Calculated properties

At the r2SCAN with a full core hole level, an O atom (neighbours Ga at 1.90 Å (which has 5 O), Zn at 2.16 Å (4 O), In at 2.16 Å (5 O), Zn at 2.17 Å (5 O); 2.49 Å from the defect) at an O vacancy (charge +2; the missing O was bonded to 3 In and 1 Ga; nearest metals In at 2.3 Å, In at 2.3 Å, Ga at 2.5 Å, In at 2.6 Å and In at 3.4 Å) in amorphous In-Ga-Zn oxide (In:Ga:Zn = 5:1:3) (1 eV broadening, energy scale calibrated to ZnO's measured peak) (remark: such values missed their lab check; a learned potential made the glass) shows an onset of the O K-edge absorption (where the cross-section reaches 0.25 Mb) of 531.62 eV, a centroid of the O K-edge absorption (over 528 to 548 eV) of 538.46 eV, a peak energy of the O K-edge absorption (1st of 3 peaks) of 534.2 eV, a peak energy of the O K-edge absorption (2nd of 3 peaks) of 537.4 eV and a peak energy of the O K-edge absorption (3rd of 3 peaks) of 541.5 eV. At the r2SCAN with a full core hole level, an O atom (of a hydroxyl; neighbours Ga at 1.98 Å (which has 5 O), In at 2.21 Å (5 O), In at 2.54 Å (6 O); H at 0.975 Å; 0.98 Å from the defect) at interstitial H (charge +1; as a hydroxyl; nearest metals Ga at 2.5 Å, In at 2.7 Å, In at 2.8 Å, Ga at 3.1 Å and In at 3.1 Å) in non-crystalline InGaZnO₄ (1 eV broadening, energy scale calibrated to ZnO's measured peak) (remark: such values missed their lab check; a learned potential made the glass) shows an onset of the O K-edge absorption (where the cross-section reaches 0.25 Mb) of 533.98 eV, a centroid of the O K-edge absorption (over 528 to 548 eV) of 538.98 eV, a peak energy of the O K-edge absorption (1st of 2 peaks) of 536.2 eV and a peak energy of the O K-edge absorption (2nd of 2 peaks) of 543.5 eV. According to LAK with a full core hole on r2SCAN geometries, an O atom (of a hydroxyl; neighbours Ga at 1.84 Å (which has 4 O), In at 2.17 Å (6 O); H at 0.997 Å; 1.0 Å from the defect) at interstitial H (charge +1; as a hydroxyl; nearest metals Zn at 2.4 Å, Ga at 2.4 Å, In at 2.7 Å, Zn at 3.1 Å and In at 3.1 Å) in a-InGaZnO (In:Ga:Zn = 1:3:2) (1 eV broadening, energy scale calibrated to ZnO's measured peak) (remark: such values missed their lab check; a learned potential made the glass) has an onset of the O K-edge absorption (where the cross-section reaches 0.25 Mb) of 533.10 eV, a centroid of the O K-edge absorption (over 528 to 548 eV) of 539.82 eV, a peak energy of the O K-edge absorption (1st of 3 peaks) of 535.3 eV, a peak energy of the O K-edge absorption (2nd of 3 peaks) of 539.8 eV and a peak energy of the O K-edge absorption (3rd of 3 peaks) of 544.6 eV. According to r2SCAN with a full core hole, an O atom (neighbours Ga at 1.85 Å (which has 4 O), Zn at 2.03 Å (4 O), In at 2.13 Å (5 O); 3.26 Å from the defect) at an O vacancy (charge +2; the missing O was bonded to 3 In; nearest metals In at 2.3 Å, In at 2.5 Å, In at 3.0 Å, In at 3.2 Å and In at 3.3 Å) in a-InGaZnO (In:Ga:Zn = 5:1:6) (1 eV broadening, energy scale calibrated to ZnO's measured peak) (remark: such values missed their lab check; a learned potential made the glass; includes a lasting rearrangement of the glass) has an onset of the O K-edge absorption (where the cross-section reaches 0.25 Mb) of 531.63 eV, a centroid of the O K-edge absorption (over 528 to 548 eV) of 538.12 eV, a peak energy of the O K-edge absorption (1st of 2 peaks) of 533.8 eV and a peak energy of the O K-edge absorption (2nd of 2 peaks) of 537.6 eV. At the LAK with a full core hole on r2SCAN geometries level, an O atom (of a hydroxyl; neighbours Zn at 2.06 Å (which has 4 O), In at 2.28 Å (6 O), In at 2.29 Å (6 O); H at 0.972 Å; 0.97 Å from the defect) at interstitial H (charge +1; as a hydroxyl; nearest metals Zn at 2.5 Å, In at 2.6 Å, In at 2.6 Å, Zn at 2.6 Å and Zn at 2.9 Å) in amorphous In-Zn-O with In:Zn = 1:1 (1 eV broadening, energy scale calibrated to ZnO's measured peak) (remark: such values missed their lab check; a learned potential made the glass; includes a lasting rearrangement of the glass) shows an onset of the O K-edge absorption (where the cross-section reaches 0.25 Mb) of 533.60 eV, a centroid of the O K-edge absorption (over 528 to 548 eV) of 539.12 eV, a peak energy of the O K-edge absorption (1st of 2 peaks) of 535.4 eV and a peak energy of the O K-edge absorption (2nd of 2 peaks) of 539.0 eV. According to LAK with a full core hole on r2SCAN geometries, an O atom (neighbours Zn at 1.98 Å (which has 4 O), In at 2.06 Å (5 O), Zn at 2.07 Å (4 O), In at 2.17 Å (5 O); 3.47 Å from the defect) at an O vacancy (charge +2; the missing O was bonded to 1 In and 3 Zn; nearest metals Zn at 1.7 Å, In at 2.0 Å, Zn at 2.6 Å, Zn at 3.1 Å and Zn at 3.2 Å) in amorphous In-Zn-O with In:Zn = 1:3 (1 eV broadening, energy scale calibrated to ZnO's measured peak) (remark: such values missed their lab check; a learned potential made the glass) has an onset of the O K-edge absorption (where the cross-section reaches 0.25 Mb) of 531.35 eV, a centroid of the O K-edge absorption (over 528 to 548 eV) of 538.78 eV, a peak energy of the O K-edge absorption (1st of 4 peaks) of 534.5 eV, a peak energy of the O K-edge absorption (2nd of 4 peaks) of 537.2 eV, a peak energy of the O K-edge absorption (3rd of 4 peaks) of 542.8 eV and a peak energy of the O K-edge absorption (4th of 4 peaks) of 545.5 eV. At the r2SCAN with half a core hole level, an O atom (neighbours In at 2.07 Å (which has 5 O), In at 2.08 Å (6 O), In at 2.14 Å (6 O)) in non-crystalline In₂O₃ (defect-free, quenched sample 2, 1 eV broadening, energy scale calibrated to ZnO's measured peak) (remark: such values missed their lab check; a learned potential made the glass) shows an onset of the O K-edge absorption (where the cross-section reaches 0.25 Mb) of 531.23 eV, a centroid of the O K-edge absorption (over 528 to 548 eV) of 538.31 eV, a peak energy of the O K-edge absorption (1st of 2 peaks) of 534.0 eV and a peak energy of the O K-edge absorption (2nd of 2 peaks) of 538.0 eV. According to LAK with a full core hole on r2SCAN geometries, an O atom (neighbours Ga at 1.83 Å (which has 4 O), Ga at 1.92 Å (5 O), Ga at 1.93 Å (4 O)) in non-crystalline Ga₂O₃ (defect-free, quenched sample 2, 1 eV broadening, energy scale calibrated to ZnO's measured peak) (remark: such values missed their lab check; a learned potential made the glass) has an onset of the O K-edge absorption (where the cross-section reaches 0.25 Mb) of 532.80 eV, a centroid of the O K-edge absorption (over 528 to 548 eV) of 539.09 eV, a peak energy of the O K-edge absorption (1st of 4 peaks) of 534.2 eV, a peak energy of the O K-edge absorption (2nd of 4 peaks) of 536.8 eV, a peak energy of the O K-edge absorption (3rd of 4 peaks) of 538.7 eV and a peak energy of the O K-edge absorption (4th of 4 peaks) of 546.3 eV.